In3CuPd2La3(11-21) (P-62m, #189), outermost layer 2 Pd, subsurface 2 La and, on the other side, outermost layer CuIn, subsurface La / r2SCAN / averaged surface energy E_surf 0.97 J/m2 / isotropic part of the mean tensile surface stress 1.0 N/m
AlGaInSb3(0 0 1) (Imm2, #44), outermost layer In, subsurface Sb and Al and, on the other side, outermost layer Sb, subsurface Ga, Sb and Al / r²SCAN+rVV10 / averaged surface energy E_surf 0.90 J/m2 / isotropic part of the mean tensile surface stress 0.6 N/m
Ag3SnSe2S2 (C2), (001) surface, ending in half a plane of Ag over Se / r²SCAN+rVV10 / averaged surface energy E_surf 0.45 J/m2 / isotropic part of the mean tensile surface stress 0.2 N/m
Ir2La6O(0 0 1) (P2_1/c, #14), outermost layer O, subsurface 2 La and, on the other side, outermost layer 2 La, subsurface LaIr / r2SCAN / averaged surface energy E_surf 0.75 J/m2 / isotropic part of the mean tensile surface stress 0.2 N/m
TaSc2Ba3O9(10-10) (P-3m1, #164), outermost layer a half-occupied layer of O, subsurface BaScO, 2 O and BaTaO / r2SCAN / averaged surface energy E_surf 1.16 J/m2 / isotropic part of the mean tensile surface stress 0.8 N/m
Y3Sc3NiTe2 (P-62m), (0001) surface, ending in Sc3Te2 over Y3Ni and, on the other side, ending in Y3Ni over Sc3Te2 / r2SCAN / averaged surface energy E_surf 1.08 J/m2 / isotropic part of the mean tensile surface stress 1.5 N/m
Re2Nd Laves phase(0001), outermost layer Re, subsurface Nd and, on the other side, outermost layer Nd, subsurface 3 Re / r2SCAN / averaged surface energy E_surf 1.85 J/m2 / isotropic part of the mean tensile surface stress 3.6 N/m
PdNi3Si4(0 0 1) (Pmm2, #25), outermost layer 2 Ni, subsurface 2 Si and, on the other side, outermost layer NiPd, subsurface 2 Si / r2SCAN / averaged surface energy E_surf 1.40 J/m2 / isotropic part of the mean tensile surface stress 1.2 N/m
SrCu3Sn4O12 (Im-3), (110) surface, ending in 2 O over O / r2SCAN / averaged surface energy E_surf 1.51 J/m2 / E_SS − E_V (filled surface states) 0.50 eV / unoccupied surface-state depth (E_c − E_ss) 0.62 eV / isotropic part of the mean tensile surface stress 1.8 N/m
La3NiIr2Zn3 (P-62m), (11-20) surface, ending in 2 Zn over NiIr2 and, on the other side, ending in Zn over 2 La / r2SCAN / averaged surface energy E_surf 1.07 J/m2 / isotropic part of the mean tensile surface stress 0.8 N/m
AlNb2C MAX phase(0001), outermost layer Al, subsurface Nb and, on the other side, outermost layer Nb, subsurface C / r2SCAN / averaged surface energy E_surf 2.47 J/m2 / isotropic part of the mean tensile surface stress 1.3 N/m
BiNi2SnO6 (R3), (10-11) surface, ending in O over Ni, O and O and, on the other side, ending in Bi over O / r2SCAN / averaged surface energy E_surf 1.10 J/m2 / isotropic part of the mean tensile surface stress 0.1 N/m
Pd4TiHf2As4(1 0 0) (Pm, #6), outermost layer Ti, subsurface Pd and, on the other side, outermost layer Pd, subsurface As, As, Pd, Hf, Hf, Pd, As, As, Pd and Ti / r2SCAN / averaged surface energy E_surf 1.15 J/m2 / isotropic part of the mean tensile surface stress -1.4 N/m
Ga4PdIr3Ca2(1 0 1) (P-4m2, #115), outermost layer PdGa, subsurface IrGa and, on the other side, outermost layer 2 Ca, subsurface IrGa / r2SCAN / averaged surface energy E_surf 1.35 J/m2 / isotropic part of the mean tensile surface stress 0.8 N/m
Ba3Ce2(CO3)5F2 (C2/m), (001) surface, ending in 2 O over BaC and, on the other side, ending in F over Ba / r²SCAN+U / averaged surface energy E_surf 0.55 J/m2 / E_SS − E_V (filled surface states) 0.14 eV / unoccupied surface-state depth (E_c − E_ss) 0.21 eV / isotropic part of the mean tensile surface stress 0.6 N/m
cubic antiperovskite Ca3PN(2 1 0), outermost layer CaP, subsurface Ca2N and, on the other side, outermost layer Ca2N, subsurface CaP / r2SCAN / averaged surface energy E_surf 1.07 J/m2 / isotropic part of the mean tensile surface stress 0.9 N/m
ReSmBa2O6(1 0 0) (Fm-3m, #225), outermost layer O, subsurface 2 Ba and, on the other side, outermost layer SmReO4, subsurface O / r2SCAN / averaged surface energy E_surf 1.06 J/m2 / isotropic part of the mean tensile surface stress 1.2 N/m
Pb9O4Br10(1 1 0) (P4/n, #85), outermost layer a half-occupied layer of Br, subsurface PbBr and, on the other side, outermost layer a half-occupied layer of Br, subsurface Br and Pb / r²SCAN+rVV10 / averaged surface energy E_surf 0.32 J/m2 / isotropic part of the mean tensile surface stress 0.2 N/m
Mg4CuO5(1 0 1) (I4/mmm, #139), outermost layer Cu, subsurface O and, on the other side, outermost layer O, subsurface Mg, O, Mg, O, Mg, O and Mg / r2SCAN / averaged surface energy E_surf 2.32 J/m2 / isotropic part of the mean tensile surface stress 0.3 N/m
chalcopyrite GaAgS2(1 0 1), outermost layer Ag, subsurface S and, on the other side, outermost layer S, subsurface Ga / r2SCAN / averaged surface energy E_surf 0.47 J/m2 / isotropic part of the mean tensile surface stress -0.1 N/m
Mn4Nb5P4(1 1 0) (I4/m, #87), outermost layer a half-occupied layer of P, subsurface Nb and, on the other side, outermost layer a half-occupied layer of P, subsurface NbMnP / r2SCAN / averaged surface energy E_surf 2.21 J/m2 / isotropic part of the mean tensile surface stress 1.9 N/m
Al4SbAs3(2 1 0) (P-43m, #215), outermost layer Al, subsurface SbAs and, on the other side, outermost layer Al, subsurface 2 As / r²SCAN+rVV10 / averaged surface energy E_surf 1.18 J/m2 / isotropic part of the mean tensile surface stress 2.3 N/m
Cd4BeSe5 (I-4), (132) surface, ending in Se over Cd4BeSe3 / r²SCAN+rVV10 / averaged surface energy E_surf 0.50 J/m2 / isotropic part of the mean tensile surface stress 0.3 N/m
CaCu5-type Cu5Y(10-11), outermost layer YCu2, subsurface Cu and, on the other side, outermost layer Cu, subsurface Cu and Cu / r2SCAN / averaged surface energy E_surf 1.64 J/m2 / isotropic part of the mean tensile surface stress 1.2 N/m